Computed values

| formula | symmetry | case | theory | result |
|---|---|---|---|---|
| ordered Ga0.25Al0.75P0.75Sb0.25 | Cm, monoclinic | -2% uniaxial strain along [010] | hybrid DFT (HSE06) | maximum first-shell Al–neighbour separation r_max 2.594 Å; mean lateral strain ε_lat 0.464 % |
| AlGa2Te3 | C2/m, monoclinic | -1.2% uniaxial strain along [010] | r²SCAN+D3(BJ) | maximum first-shell Al–neighbour separation r_max 2.644 Å; mean lateral strain ε_lat 0.324 % |
| Al2NP | Pmn2_1, orthorhombic | +1.5% biaxial strain in the (001) plane | DFT (r2SCAN) | maximum first-shell Al–neighbour separation r_max 2.042 Å; perpendicular strain ε⊥ along the (001) normal -0.840 % |
| ordered AgAlSe1.5Te0.5 | C2, monoclinic | -2% biaxial strain in the (001) plane | DFT (r2SCAN) | maximum first-shell Al–neighbour separation r_max 2.605 Å; perpendicular strain ε⊥ along the (001) normal 2.234 % |
| ordered AlAs0.75Sb0.25 | Pmm2, orthorhombic | +1% biaxial strain in the (001) plane | DFT (r2SCAN) | maximum first-shell Al–neighbour separation r_max 2.650 Å; perpendicular strain ε⊥ along the (001) normal -0.961 % |
| Co3Al2Ge2 | Immm | - | DFT (r2SCAN) | maximum first-shell Al–neighbour separation r_max 2.989 Å |
| ordered In0.25Al0.75Sb | Pmm2, orthorhombic | - | DFT (r2SCAN) | maximum first-shell Al–neighbour separation r_max 2.693 Å |
| Al3Ni2 | Immm | +2% biaxial strain in the (100) plane | DFT (r2SCAN) | maximum first-shell Al–neighbour separation r_max 3.178 Å; perpendicular strain ε⊥ along the (100) normal -1.707 % |
| AlB4N5 | Imm2 | - | DFT (r2SCAN) | maximum first-shell Al–neighbour separation r_max 1.830 Å |
| AlCuTe2 | Pm, monoclinic | at 1 GPa | r²SCAN+D3(BJ) | maximum first-shell Al–neighbour separation r_max 2.758 Å; relative volume variation -3.873 % |
| GaAl2P3 | Imm2 | - | DFT (PBEsol) | maximum first-shell Al–neighbour separation r_max 2.367 Å |
| AlWO4 | Cmmm, orthorhombic | +3.6% biaxial strain in the (010) plane | DFT (r2SCAN) | maximum first-shell Al–neighbour separation r_max 1.984 Å; perpendicular strain ε⊥ along the (010) normal -1.985 % |